Simulation summary

Task: estimate the HSE06 result for ScY₃O₆ [Ia3̄] (carriers: electrons).
Answer: HSE06 conduction-band effective mass in the light-mass direction 0.67 m_0, largest principal electron effective mass (HSE06) 0.67 m_0, assured DOS mass m_d* for electrons from HSE06 0.64 m_0, HSE06 conduction-band complexity factor 0.9, assured N_v*K* for electrons (HSE06) 0.9 and smallest HSE06 direct gap between the first and second conduction bands near the band edge 0.64 eV

Q: What does HSE06 give for Y₂Ba₃O₆ [I4/mmm] (carriers: electrons)?
A: The HSE06 conduction-band effective mass in the light-mass direction is 0.85 m_0, the assured DOS mass m_d* for electrons from HSE06 is 2.26 m_0, the HSE06 conduction-band complexity factor is 2.3, the assured N_v*K* for electrons (HSE06) is 2.3, the smallest HSE06 direct gap between the first and second conduction bands near the band edge is 1.97 eV and the smallest vertical energy difference, up to 5 eV, between the electron band and the next band near the conduction band edge in HSE06 is 1.97 eV.

Task: estimate the HSE06 result for ZnCd₂MgTe₄ [I4̄] (carriers: electrons).
Answer: HSE06 conduction-band effective mass in the light-mass direction 0.13 m_0, largest principal electron effective mass (HSE06) 0.14 m_0, assured DOS mass m_d* for electrons from HSE06 0.13 m_0, HSE06 conduction-band complexity factor 0.9, assured N_v*K* for electrons (HSE06) 0.9 and smallest HSE06 direct gap between the first and second conduction bands near the band edge 1.2 eV

Task: estimate the HSE06 result for Ag₄In₄TeO₃₂Se₇ [Cm] (carriers: electrons).
Answer: HSE06 conduction-band effective mass in the light-mass direction 0.36 m_0, largest principal electron effective mass (HSE06) 0.53 m_0, assured DOS mass m_d* for electrons from HSE06 0.43 m_0, HSE06 conduction-band complexity factor 1, assured N_v*K* for electrons (HSE06) 1 and smallest HSE06 direct gap between the first and second conduction bands near the band edge 1.58 eV

Task: estimate the HSE06 result for Sr2CaTi3O9 [P4/mmm] (carriers: electrons).
Answer: HSE06 conduction-band effective mass in the light-mass direction 0.65 m_0, largest principal electron effective mass (HSE06) 0.70 m_0, assured DOS mass m_d* for electrons from HSE06 1.65 m_0, HSE06 conduction-band complexity factor 3.9, assured N_v*K* for electrons (HSE06) 3.9 and smallest HSE06 direct gap between the first and second conduction bands near the band edge 0.00 eV